Calculated properties

Formula; System; Functional; Remark; Result
the reaction CH2CHCO* + O* → CHCHCO* + OH* on Co(0001); -; optB88-vdW//rev-vdW-DF2; not checked against measurements; ΔEr (each adsorbed species calculated separately) 0.21 eV
clean (111) facet of Cu; reaction SiH2I2 → SiH2I* + I*, A = 0.88 nm² per cell; RPBE//r2SCAN+rVV10; not checked against measurements; reaction energy from the separated reactants to the adsorbed products -0.62 eV
clean Si(001)-2×1, with one As atom in the nearest like top site that isn't bonded to the site; reaction AsH3(g) → AsH2* + H* (dissociative adsorption) at the two atoms of one dimer (bare Si and bare Si), 2.36 nm² cell; rev-vdW-DF2//r2SCAN+rVV10; not checked against measurements; reaction energy ΔE, separated reactants → product -2.33 eV
surface reaction IrCl(CO)(a) → IrCl(a) + CO(a) over Si-terminated IrSi(011) (axes b < a < c); -; optB88-vdW//rev-vdW-DF2; this method puts whole depositions too far uphill; ΔEr (each adsorbed species calculated separately) 0.57 eV
the reaction acac* + NH3* → Hacac* + NH2* on Rh(111); Hacac: acetylacetone (enol), acac: acetylacetonate; rev-vdW-DF2; not checked against measurements; ΔEr (each adsorbed species calculated separately) 0.24 eV
the reaction TiCp2* → Ti(Cp)* + (Cp)* on Al-terminated Al3Ti(110); -; RPBE//rev-vdW-DF2; "this method puts whole depositions too far uphill; a bond is so stretched that an adsorbate may be little more than its pieces"; ΔEr (each adsorbed species calculated separately) -0.77 eV
*CCCC(CF2)O → *CCCC(CF)O + *F on theta-CuAl2(001) (Al-terminated); -; RPBE//rev-vdW-DF2; "not checked against measurements; the surface itself rearranges"; ΔEr (each adsorbed species calculated separately) -1.46 eV
β-Si3N4(0001) with 6.0 × 10¹⁴ NH2/cm² and 6.0 × 10¹⁴ NH/cm²; "etch step (*N)2(*NH)GeF + HCl(g) → (*N)2GeClF···*NH2 (HCl adding across the Ge-N back bond (to *NH); Ge in place of the reacting Si atom), simulation cell of 1.50 nm²"; HSE06-D3(BJ)//r2SCAN+rVV10 with a CCSD(T) cluster correction; not checked against measurements; ΔE (separated reactants → product) 0.18 eV
In2O3 (amorphous); reaction In-O + H2O → In-OH + H-O of one molecule with one In-O bond, local geometry of one site picked for low-energy transition and final states: 2.07 Å bond from the attacked In (5 O ligands) to the leaving O (bound to 3 In, angles to the bond 90° and 143°); rev-vdW-DF2 on r2SCAN+rVV10 geometries; "the same calculation in r2SCAN+rVV10 missed its lab check on reaction energies; a learned potential made the glass; other bonds change too; the search is unsure in glasses with a metal; the attacked bond doesn't fully break"; energy change on reaction, starting from the free gas and the gas-free glass (negative when favoured) -0.31 eV
dissociation of adsorbed CCN into adsorbed CN and adsorbed C on the Si-terminated (112) surface of tetragonal WSi2; -; optB88-vdW//rev-vdW-DF2; "not checked against measurements; the surface itself rearranges"; ΔEr (each adsorbed species calculated separately) 0.73 eV
a-Al2O3 with an OH site density of 7.2 sites/nm²; reaction OH* + Hhfac → hfac* + H2O (Hhfac = hexafluoroacetylacetone (enol)), A = 1.11 nm² per cell; r2SCAN+rVV10; "not checked against measurements; one patch of a glass that a learned potential made; the slab has a lower form"; "reaction energy from the separated reactants to the adsorbed products -1.49 eV; overall reaction energy, separated reactants to separated products -0.09 eV; ΔE_des (gaseous product) 1.39 eV"
surface reaction SiI2CH3* → SiICH3* + I* on the Si-terminated PtSi(011) surface (axes b < a < c); -; r2SCAN+rVV10//rev-vdW-DF2; not checked against measurements; ΔEr (each adsorbed species calculated separately) -0.50 eV